Relaxed structures from a DFT study of SiH2I adsorbed on Si-terminated TaSi2(10-12) precovered with 11.8 Si per nm²

They can include metastable forms and reference structures, such as a clean host or a free molecule. Learned potentials proposed many of the starting structures, and made any amorphous part.

A slab (H2ISi79Ta27), relaxed in rev-vdW-DF2 with the first 45 atoms held:
109
Lattice="14.3049 0 0 -4.6427 10.6756 0 0 0 27.5" pbc="T T F"
Si 10.787 1.638 6
Si 6.519 2.264 6.038
Si -0.298 5.197 6
Si 9.74 5.822 6.038
Si 2.923 8.755 6
Si -1.344 9.381 6.038
Si 13.721 0.529 6.488
Si 2.636 4.087 6.488
Si 5.857 7.646 6.488
Ta 8.317 0.564 6.88
Si 4.068 1.101 6.86
Ta 11.538 4.123 6.88
Si 7.289 4.66 6.86
Ta 0.454 7.681 6.88
Si 10.509 8.218 6.86
Ta 0.257 3.004 7.31
Ta 3.478 6.563 7.31
Ta 6.698 10.121 7.31
Ta 1.67 0.107 7.74
Ta 4.891 3.665 7.74
Ta 8.112 7.224 7.74
Si 9.069 3.049 7.759
Si -2.015 6.607 7.759
Si 1.205 10.166 7.759
Si 12.182 1.921 8.132
Si 1.098 5.48 8.132
Si 4.319 9.038 8.132
Si 6.761 2.045 8.581
Si 2.493 2.671 8.62
Si 9.981 5.604 8.581
Si 5.714 6.229 8.62
Si -1.103 9.162 8.581
Si 8.935 9.788 8.62
Si 9.695 0.936 9.069
Si -1.389 4.494 9.069
Si 1.831 8.053 9.069
Si 0.042 1.508 9.442
Si 3.263 5.067 9.442
Si 6.483 8.625 9.442
Ta 4.291 0.971 9.461
Ta 7.512 4.53 9.461
Ta 10.733 8.088 9.461
Ta 10.536 3.411 9.891
Ta -0.548 6.97 9.891
Ta 2.672 10.528 9.891
Si 5.046 3.468 10.304
Si 8.241 7.005 10.284
Ta 4.082 7.636 10.332
Si -2.829 10.559 10.286
Ta 11.937 0.52 10.356
Ta 0.861 4.083 10.355
Si 8.18 2.298 10.715
Si 11.39 5.868 10.667
Si 0.302 9.41 10.698
Si 5.97 6.019 11.137
Si 9.189 9.604 11.139
Si 2.751 2.481 11.157
Si 12.788 3.105 11.195
Si 4.905 10.144 11.179
Si 1.69 6.642 11.289
Si 5.677 1.358 11.631
Si 8.891 4.884 11.636
Si -2.153 8.421 11.657
Ta 3.552 4.946 12.029
Ta 0.315 1.404 12.052
Si 10.372 1.937 12.145
Si -0.735 5.497 12.13
Ta 6.77 8.495 12.098
Si 2.473 9.003 12.099
Ta 9.718 7.372 12.328
Ta 3.225 0.231 12.369
Ta 6.511 3.807 12.41
Ta 11.101 4.501 12.843
Ta 7.845 0.888 12.93
Si 4.267 7.37 12.947
Si 12.119 0.292 13.022
Si 1.207 3.898 12.983
Ta 0.054 8.041 12.962
Si -3.688 9.723 13.247
Si 4.204 2.643 13.253
Si 7.403 6.18 13.296
Si 0.894 10.431 13.529
Si 12.862 2.652 13.649
Si 8.942 3.262 13.668
Si -2.443 6.877 13.696
Si 5.273 10.179 13.655
Si 1.867 1.676 14.187
Si 5.15 5.199 14.237
Si 8.488 8.683 14.348
Si 2.385 8.025 14.448
Si 0.192 5.792 14.479
Si 2.558 5.631 14.61
Si 9.356 6.326 14.726
Si 6.015 7.667 14.725
Si 13.896 0.489 14.781
Si -1.303 9.795 14.751
Si 6.931 3.054 14.877
Si -1.735 4.401 15.162
Si 6.811 0.791 15.408
Si 3.786 9.746 15.521
Si 3.57 2.689 15.556
Si 10.161 4.257 15.585
Si -1.247 7.578 15.576
Si 4.572 0.604 16.151
Si 3.992 4.889 16.384
I 1.461 8.423 18.24
Si 0.031 10.459 18.345
H -1.311 10.034 18.843
H 5.316 0.705 19.327

A slab (H2ISi79Ta27), relaxed in rev-vdW-DF2 with the first 45 atoms held:
109
Lattice="14.3049 0 0 -4.6427 10.6756 0 0 0 27.5" pbc="T T F"
Si 10.787 1.638 6
Si 6.519 2.264 6.038
Si -0.298 5.197 6
Si 9.74 5.822 6.038
Si 2.923 8.755 6
Si -1.344 9.381 6.038
Si 13.721 0.529 6.488
Si 2.636 4.087 6.488
Si 5.857 7.646 6.488
Ta 8.317 0.564 6.88
Si 4.068 1.101 6.86
Ta 11.538 4.123 6.88
Si 7.289 4.66 6.86
Ta 0.454 7.681 6.88
Si 10.509 8.218 6.86
Ta 0.257 3.004 7.31
Ta 3.478 6.563 7.31
Ta 6.698 10.121 7.31
Ta 1.67 0.107 7.74
Ta 4.891 3.665 7.74
Ta 8.112 7.224 7.74
Si 9.069 3.049 7.759
Si -2.015 6.607 7.759
Si 1.205 10.166 7.759
Si 12.182 1.921 8.132
Si 1.098 5.48 8.132
Si 4.319 9.038 8.132
Si 6.761 2.045 8.581
Si 2.493 2.671 8.62
Si 9.981 5.604 8.581
Si 5.714 6.229 8.62
Si -1.103 9.162 8.581
Si 8.935 9.788 8.62
Si 9.695 0.936 9.069
Si -1.389 4.494 9.069
Si 1.831 8.053 9.069
Si 0.042 1.508 9.442
Si 3.263 5.067 9.442
Si 6.483 8.625 9.442
Ta 4.291 0.971 9.461
Ta 7.512 4.53 9.461
Ta 10.733 8.088 9.461
Ta 10.536 3.411 9.891
Ta -0.548 6.97 9.891
Ta 2.672 10.528 9.891
Si 5.049 3.462 10.305
Si 8.242 7.005 10.282
Ta 4.08 7.64 10.338
Si -2.829 10.556 10.285
Ta 11.938 0.519 10.356
Ta 0.862 4.082 10.358
Si 8.187 2.293 10.716
Si 11.39 5.865 10.666
Si 0.301 9.412 10.7
Si 5.97 6.022 11.132
Si 9.189 9.601 11.136
Si 2.751 2.475 11.153
Si 12.788 3.104 11.19
Si 4.903 10.145 11.176
Si 1.689 6.65 11.291
Si 5.674 1.349 11.64
Si 8.899 4.881 11.632
Si -2.149 8.414 11.659
Ta 3.544 4.948 12.037
Ta 0.312 1.395 12.052
Si 10.372 1.937 12.149
Si -0.742 5.495 12.121
Ta 6.769 8.494 12.103
Si 2.448 9.022 12.099
Ta 9.723 7.372 12.319
Ta 3.224 0.222 12.366
Ta 6.522 3.803 12.408
Ta 11.106 4.498 12.843
Ta 7.845 0.89 12.935
Si 4.269 7.394 12.944
Si 12.137 0.291 13.018
Si 1.188 3.868 12.987
Ta 0.056 8.042 12.955
Si 4.204 2.647 13.246
Si -3.677 9.719 13.24
Si 7.438 6.183 13.286
Si 12.862 2.645 13.638
Si 5.29 10.211 13.645
Si 0.871 10.453 13.604
Si 8.939 3.264 13.678
Si -2.451 6.876 13.698
Si 1.889 1.656 14.189
Si 5.206 5.279 14.157
Si 8.506 8.688 14.342
Si 2.452 5.716 14.478
Si 0.11 5.769 14.466
Si 2.407 8.091 14.455
Si 9.364 6.352 14.734
Si 6.036 7.668 14.726
Si 13.909 0.477 14.79
Si 6.893 2.963 14.824
Si -1.243 9.811 14.782
Si -1.755 4.347 15.187
Si 6.767 0.747 15.443
Si 3.826 9.804 15.505
Si 3.715 2.395 15.559
Si 10.138 4.272 15.577
Si -1.253 7.589 15.569
Si 3.872 4.674 16.021
Si 4.634 0.383 16.491
I 7.064 5.368 18.019
Si 4.607 5.705 17.983
H 4.345 7.175 17.964
H 4.042 5.099 19.223

A slab (H2ISi79Ta27), relaxed in rev-vdW-DF2 with the first 45 atoms held:
109
Lattice="14.3049 0 0 -4.6427 10.6756 0 0 0 27.5" pbc="T T F"
Si 10.787 1.638 6
Si 6.519 2.264 6.038
Si -0.298 5.197 6
Si 9.74 5.822 6.038
Si 2.923 8.755 6
Si -1.344 9.381 6.038
Si 13.721 0.529 6.488
Si 2.636 4.087 6.488
Si 5.857 7.646 6.488
Ta 8.317 0.564 6.88
Si 4.068 1.101 6.86
Ta 11.538 4.123 6.88
Si 7.289 4.66 6.86
Ta 0.454 7.681 6.88
Si 10.509 8.218 6.86
Ta 0.257 3.004 7.31
Ta 3.478 6.563 7.31
Ta 6.698 10.121 7.31
Ta 1.67 0.107 7.74
Ta 4.891 3.665 7.74
Ta 8.112 7.224 7.74
Si 9.069 3.049 7.759
Si -2.015 6.607 7.759
Si 1.205 10.166 7.759
Si 12.182 1.921 8.132
Si 1.098 5.48 8.132
Si 4.319 9.038 8.132
Si 6.761 2.045 8.581
Si 2.493 2.671 8.62
Si 9.981 5.604 8.581
Si 5.714 6.229 8.62
Si -1.103 9.162 8.581
Si 8.935 9.788 8.62
Si 9.695 0.936 9.069
Si -1.389 4.494 9.069
Si 1.831 8.053 9.069
Si 0.042 1.508 9.442
Si 3.263 5.067 9.442
Si 6.483 8.625 9.442
Ta 4.291 0.971 9.461
Ta 7.512 4.53 9.461
Ta 10.733 8.088 9.461
Ta 10.536 3.411 9.891
Ta -0.548 6.97 9.891
Ta 2.672 10.528 9.891
Si 5.052 3.46 10.303
Si 8.243 7.007 10.281
Ta 4.081 7.638 10.333
Si -2.828 10.557 10.284
Ta 11.938 0.519 10.358
Ta 0.862 4.083 10.357
Si 8.185 2.294 10.715
Si 11.388 5.865 10.667
Si 0.298 9.411 10.703
Si 5.973 6.024 11.132
Si 9.191 9.603 11.136
Si 2.752 2.477 11.151
Si 12.787 3.106 11.191
Si 4.903 10.146 11.177
Si 1.687 6.65 11.289
Si 5.673 1.352 11.643
Si 8.898 4.883 11.63
Si -2.148 8.416 11.66
Ta 3.548 4.95 12.025
Ta 0.311 1.397 12.05
Si 10.372 1.939 12.149
Si -0.744 5.497 12.121
Ta 6.771 8.497 12.103
Si 2.45 9.021 12.1
Ta 9.72 7.374 12.32
Ta 3.221 0.226 12.369
Ta 6.516 3.806 12.409
Ta 11.102 4.501 12.849
Ta 7.843 0.899 12.938
Si 4.274 7.393 12.938
Si 12.138 0.294 13.018
Si 1.186 3.868 12.982
Ta 0.056 8.044 12.964
Si -3.679 9.721 13.239
Si 4.2 2.652 13.252
Si 7.438 6.186 13.282
Si 12.863 2.652 13.641
Si 5.289 10.223 13.647
Si 0.864 10.46 13.606
Si 8.936 3.269 13.667
Si -2.458 6.882 13.698
Si 1.88 1.657 14.186
Si 5.216 5.292 14.153
Si 8.508 8.694 14.342
Si 2.45 5.721 14.409
Si 0.102 5.764 14.46
Si 2.416 8.115 14.452
Si 9.362 6.35 14.735
Si 6.036 7.676 14.72
Si 13.906 0.485 14.789
Si 6.908 2.989 14.846
Si -1.248 9.82 14.791
Si -1.755 4.349 15.201
Si 6.76 0.759 15.438
Si 3.825 9.819 15.511
Si 3.683 2.415 15.563
Si 10.132 4.267 15.582
Si -1.267 7.596 15.57
Si 3.847 4.705 15.995
Si 4.628 0.404 16.495
Si 3.975 5.922 17.99
H 5.155 6.833 18.036
I 1.934 7.356 18.065
H 3.937 5.061 19.206

A slab (H2ISi79Ta27), relaxed in rev-vdW-DF2 with the first 45 atoms held:
109
Lattice="14.3049 0 0 -4.6427 10.6756 0 0 0 27.5" pbc="T T F"
Si 10.787 1.638 6
Si 6.519 2.264 6.038
Si -0.298 5.197 6
Si 9.74 5.822 6.038
Si 2.923 8.755 6
Si -1.344 9.381 6.038
Si 13.721 0.529 6.488
Si 2.636 4.087 6.488
Si 5.857 7.646 6.488
Ta 8.317 0.564 6.88
Si 4.068 1.101 6.86
Ta 11.538 4.123 6.88
Si 7.289 4.66 6.86
Ta 0.454 7.681 6.88
Si 10.509 8.218 6.86
Ta 0.257 3.004 7.31
Ta 3.478 6.563 7.31
Ta 6.698 10.121 7.31
Ta 1.67 0.107 7.74
Ta 4.891 3.665 7.74
Ta 8.112 7.224 7.74
Si 9.069 3.049 7.759
Si -2.015 6.607 7.759
Si 1.205 10.166 7.759
Si 12.182 1.921 8.132
Si 1.098 5.48 8.132
Si 4.319 9.038 8.132
Si 6.761 2.045 8.581
Si 2.493 2.671 8.62
Si 9.981 5.604 8.581
Si 5.714 6.229 8.62
Si -1.103 9.162 8.581
Si 8.935 9.788 8.62
Si 9.695 0.936 9.069
Si -1.389 4.494 9.069
Si 1.831 8.053 9.069
Si 0.042 1.508 9.442
Si 3.263 5.067 9.442
Si 6.483 8.625 9.442
Ta 4.291 0.971 9.461
Ta 7.512 4.53 9.461
Ta 10.733 8.088 9.461
Ta 10.536 3.411 9.891
Ta -0.548 6.97 9.891
Ta 2.672 10.528 9.891
Si 5.048 3.469 10.303
Si 8.243 7.005 10.287
Ta 4.083 7.635 10.334
Si -2.831 10.558 10.284
Ta 11.936 0.52 10.358
Ta 0.86 4.082 10.353
Si 8.181 2.297 10.719
Si 11.39 5.868 10.669
Si 0.302 9.411 10.694
Si 5.971 6.019 11.138
Si 9.188 9.602 11.14
Si 2.751 2.481 11.155
Si 12.787 3.105 11.197
Si 4.903 10.144 11.182
Si 1.691 6.641 11.286
Si 5.678 1.356 11.631
Si 8.891 4.883 11.638
Si -2.155 8.421 11.66
Ta 0.316 1.405 12.048
Ta 3.554 4.946 12.025
Si 10.371 1.938 12.147
Si -0.736 5.497 12.126
Ta 6.77 8.494 12.101
Si 2.47 9.004 12.096
Ta 9.721 7.372 12.335
Ta 3.225 0.232 12.361
Ta 6.513 3.805 12.409
Ta 11.102 4.502 12.845
Ta 7.843 0.883 12.94
Si 4.267 7.365 12.949
Si 12.124 0.294 13.025
Si 1.211 3.897 12.979
Ta 0.057 8.039 12.952
Si 4.204 2.643 13.246
Si -3.687 9.726 13.249
Si 7.403 6.179 13.297
Si 0.889 10.428 13.527
Si 12.864 2.654 13.651
Si 8.942 3.261 13.676
Si -2.436 6.876 13.71
Si 5.277 10.178 13.658
Si 1.862 1.672 14.183
Si 5.15 5.193 14.236
Si 2.378 8.006 14.437
Si 8.492 8.685 14.355
Si 0.201 5.795 14.469
Si 2.564 5.614 14.613
Si 9.354 6.324 14.73
Si 6.015 7.663 14.726
Si -1.306 9.802 14.743
Si 13.899 0.494 14.791
Si 6.923 3.043 14.874
Si -1.734 4.411 15.159
Si 6.796 0.782 15.422
Si 3.568 2.683 15.543
Si 3.779 9.741 15.507
Si 10.165 4.258 15.589
Si -1.222 7.586 15.58
Si 4.553 0.607 16.156
Si 3.993 4.876 16.385
I -2.93 10.585 18.44
Si -0.453 10.647 18.375
H 0.061 9.283 18.692
H 4.658 0.948 19.402
